| Compound | Space group | Case | Functional | Remark | Result |
|---|---|---|---|---|---|
| α-quartz SiO2 | - | fluorine in an interstitial position neighboring magnesium at the silicon position, charge -2, spin 1/2, about C1 symmetry, nucleus: O with 2 Si at 1.59 to 1.69 Å, 2.34 Å from the atom with the most spin | DD-PBE0 on HSE06 geometries | - | Fermi contact hyperfine coupling a_iso of ¹⁷O -13.3 MHz; ¹⁷O axial hyperfine parameter b with A∥ = a + 2b -7.92 MHz; ¹⁷O quadrupolar coupling constant CQ -4.88 MHz; ∫(ρ↑ − ρ↓) dV over the atom's Voronoi cell 0.038 electrons |
| m-HfO2 | - | iron at the hafnium position, charge -2, spin 2, about C1 symmetry, nucleus: O with 2 Hf at 1.98 to 2.05 Å and 1 Fe at 2.09 Å, 2.09 Å from the atom with the most spin | DD-PBE0 on HSE06 geometries | - | Fermi contact hyperfine coupling a_iso of ¹⁷O -10.1 MHz; ¹⁷O axial hyperfine parameter b with A∥ = a + 2b -1.53 MHz; ¹⁷O quadrupolar coupling constant CQ -0.94 MHz; ∫(ρ↑ − ρ↓) dV over the atom's Voronoi cell 0.039 electrons |
| InGaZnO4 | P2/m | indium vacancy defect, Ga and Zn ordered in rows, charge 0, spin 1/2, on the In site with 6 O at a mean 2.19 Å, about C1 symmetry, nucleus: O with 1 O at 1.31 Å and 1 In at 2.41 Å, part of the defect and with the most spin | HSE06 | the state is in doubt | Fermi contact hyperfine coupling a_iso of ¹⁷O -49.3 MHz; ¹⁷O axial hyperfine parameter b with A∥ = a + 2b -87.5 MHz; ∫(ρ↑ − ρ↓) dV over the atom's Voronoi cell 0.499 electrons; s-orbital spin population in the atom's PAW sphere 0.009 electrons; local p-channel spin population (PAW-sphere projection) 0.415 electrons |
| corundum (Al2O3) | - | oxygen vacancy defect neighboring nitrogen at the oxygen position, charge 0, spin 1/2, about C1 symmetry, nucleus: O with 4 Al at 1.85 to 1.98 Å, 1.85 Å from the atom with the most spin | DD-PBE0 on HSE06 geometries | - | Fermi contact hyperfine coupling a_iso of ¹⁷O -15.5 MHz; ¹⁷O axial hyperfine parameter b with A∥ = a + 2b -3.17 MHz; ¹⁷O quadrupolar coupling constant CQ 2.30 MHz; ∫(ρ↑ − ρ↓) dV over the atom's Voronoi cell 0.023 electrons |